In the lab, HfO2 (phase not stated) shows a band gap of 5.5 eV (approximate). With GW (G₀W₀@r2SCAN), we obtain for HfO2 (P42/nmc) a theoretical band gap of 6.48 eV. Calculations on WV2Ge2Si4 (No. 21) with PBEsol+DMFT yield a theoretical band gap of 0.00 eV. With hybrid DFT (HSE06), we obtain for W3Mo2N5 (No. 187) a theoretical band gap of 0.00 eV. Calculations on Hg2Cd3Se2Te3 (No. 160) with hybrid DFT (HSE06) yield a theoretical band gap of 0.23 eV. With DD-RSH-CAM, we obtain for CaO4Br2 (No. 68) a theoretical band gap of 5.50 eV. With DFT-PBEsol, we obtain for Li2TlSbO4 (I-42m) (on the lattice of Li2TlAsO4) a theoretical band gap of 1.07 eV. With HSEsol, we obtain for MoWTaHf (No. 47) (on the lattice of TiTaWMo) a theoretical band gap of 0.00 eV. With hybrid DFT (HSE06), we obtain for CaFeO4 (I41/a) a theoretical band gap of 3.06 eV. Calculations on BiCa2SbO6 (No. 146) with hybrid DFT (HSE06) yield a theoretical band gap of 3.64 eV. With DFT-PBEsol, we obtain for Heusler SnRu2Ti (No. 225) a theoretical band gap of 0.00 eV. As measured, Bi2Te2Se (R-3m) has a band gap of 0.3 eV (n-type). With rev-vdW-DF2, we obtain for tetradymite-type Bi2Te2Se (+3.6% shear strain between [11-20] and [1-100]) (remark: doubtful: the gap is so narrow that the bands may be crossed or inverted) a theoretical band gap of 0.13 eV. With DFT (r2SCAN), we obtain for In3TlFr2Cl6 (No. 38) (remark: doubtful: the cells may differ in a second way, such as a distortion that only some of them made, so their differences needn't come from the stated change) a theoretical band gap of 2.37 eV. Calculations on hafnium germanate (HfGeO4) (No. 65) (+3% biaxial strain in the (001) plane, other dimensions held) with evGW0@r2SCAN yield a theoretical band gap of 3.57 eV. Calculations on W2B3 (No. 44) with hybrid DFT (HSE06) yield a theoretical band gap of 0.00 eV. Calculations on Mg2PSb3 (Cmc21) with hybrid DFT (HSE06) yield a theoretical band gap of 0.67 eV. With DFT-PBEsol, we obtain for AuInSb2 (No. 115) (on the lattice of InGaSb2) a theoretical band gap of 0.00 eV. Calculations on Ba2CaSbBr2Cl (P4/mmm) (on the lattice of Sr2CaSbBr2Cl) with hybrid DFT (HSE06) yield a theoretical band gap of 1.15 eV. With hybrid DFT (HSE06), we obtain for CdGa2Te2Se2 (C2) a theoretical band gap of 1.90 eV. With HISS, we obtain for Ga2InBP4 (No. 160) (+1% biaxial strain in the (0001) plane) a theoretical band gap of 1.22 eV. Calculations on Hg4Cd2STe5 (No. 156) (+1.5% uniaxial strain along [1-100], other dimensions held) with PBE0 (remark: doubtful) yield a theoretical band gap of 0.44 eV. With LDA (VWN), we obtain for Pt5IrNb2 (No. 139) a theoretical band gap of 0.00 eV. With hybrid DFT (HSE06), we obtain for LuAc3O4Se2 (No. 8) a theoretical band gap of 3.07 eV. With DFT (LDA), we obtain for SnHgNa2SSe3 (No. 8) a theoretical band gap of 0.47 eV. With DFT-PBEsol, we obtain for Hg2AgBSe4 (No. 82) (+0.8% biaxial strain in the (001) plane) a theoretical band gap of 0.00 eV. With LC-ωPBE, we obtain for ZnMg3O4 (No. 25) a theoretical band gap of 8.78 eV. With optB86b-vdW, we obtain for ScLa2Ge2 (No. 71) a theoretical band gap of 0.00 eV. With BLYP, we obtain for InAlGa4Ni6 (No. 139) a theoretical band gap of 0.00 eV. Measurements on Ga2O3 (C2/m) find a band gap of 4.9 eV (direct). Calculations on gallium oxide (Ga2O3) (No. 148) with r2SCAN+D3(BJ)-ATM yield a theoretical band gap of 3.58 eV. With hybrid DFT (HSE06), we obtain for Mo3Ta3Ge2Si (No. 189) a theoretical band gap of 0.00 eV. Calculations on ZnAuCsSe2 (No. 67) (+2.25% shear strain between [001] and [100]) with HSE12 yield a theoretical band gap of 3.05 eV. Calculations on SnGa4As2Se (No. 121) with evGW0@r2SCAN yield a theoretical band gap of 1.02 eV. With r2SCAN+rVV10, we obtain for SBr (No. 41) (at 6 GPa) a theoretical band gap of 1.55 eV.